HSE06 hybrid DFT predicts that nitrogen on the oxygen site near the interface of a-SiO2 on a-InGaZnO4 (6.5 Å into the amorphous InGaZnO4 from interface 1, at a site bonded to 1 Ga + 1 In + 1 Zn) (remark: one site in one model; shallow levels aren't counted; includes a wider rearrangement of the stack; a lower state of another sort isn't counted; a more oxidized form may be more stable) has a stable charge with the Fermi level at the VBM of amorphous InGaZnO4 of 5 e and a stable charge with the Fermi level at the CBM of amorphous InGaZnO4 of -1 e.